Formula & Space group & Case & Theory & Remark & Energy of substitution [eV] \\
\hline
Ta5S8 & - & Ta-site Nb (Nb(Ta)) (site 1 of 3) in a sheet, sublattice concentration 1/10 & DFT-r2SCAN & - & -0.47 \\
SrPtGa3 & C2/c & Si substituting for Ga (5-fold site), 1 in 18 & DFT-r2SCAN & - & -0.02 \\
TiS2I2 & - & S-site Cl (Cl(S)) (site 1 of 2) in a sheet, sublattice concentration 1/12 & vdW-DF-C09 & doubtful: it includes the strain energy of another functional's geometry & 0.41 \\
tetragonal K2HF & P4/mmm & K-site Cs (Cs(K)) (next to 4 F and 2 H), sublattice concentration 1/16 & DFT-HSE06 & - & 0.33 \\
Ba3CaMg4 & P4/mmm & In substituting for Mg (9-fold site), 1 in 16 & PET-OMat-S (machine-learned potential) & - & -0.89 \\
cubic YB6 (yttrium hexaboride) & Pm-3m & Y-site Gd (Gd(Y)), sublattice concentration 1/8 & PET-OMat-S (machine-learned potential) & - & -0.38 \\
hexagonal AlB2 (aluminum diboride) & P6/mmm & Al-site Pd (Pd(Al)), sublattice concentration 1/24 & r²SCAN+rVV10 & doubtful & 0.58 \\
monoclinic Ag2CdSiS2Se2 & C2 & Se-site As (As(Se)), sublattice concentration 1/8 & PET-OMat-S+D3(BJ) (machine-learned potential) & - & 1.35 \\
orthorhombic TaVO5 & Pnma & O-site Br (Br(O)) (site 1 of 4), sublattice concentration 1/20 & DFT-HSE06 & doubtful: it includes the strain energy of another functional's geometry & 3.03 \\
orthorhombic Ca2CuO3 (dicalcium cuprate) & Immm & Ca-site Te (Te(Ca)), sublattice concentration 1/10 & DFT-HSE06 & - & 5.47 \\
AgP2F12 & - & P-site As (As(P)) in a sheet, sublattice concentration 1/6 & PET-OMat-S (machine-learned potential) & - & 2.85 \\
Rb2ZnTe2 & Ibam & As substituting for Te, 1 in 12 & DFT-PBEsol & - & 1.89 \\
orthorhombic Pt3Cu5 & Cmmm & Cu-site Li (Li(Cu)) (site 1 of 3), sublattice concentration 1/20 & r²SCAN+SOC & doubtful: it includes the strain energy of another functional's geometry & -0.47 \\
fluorite plutonium(IV) oxide & - & O-site Cl (Cl(O)), sublattice concentration 1/16 & DFT-HSE06 & doubtful: it includes the strain energy of another functional's geometry & 2.05 \\
NiAs-type aluminum arsenide & - & Al-site Ga (Ga(Al)), sublattice concentration 1/24 & PET-MAD-S 1.6 (machine-learned potential) & - & 0.72 \\
tetragonal CdInAlSe4 & I-4 & Se-site Cl (Cl(Se)), sublattice concentration 1/20 & GAM & doubtful: it includes the strain energy of another functional's geometry & -0.13 \\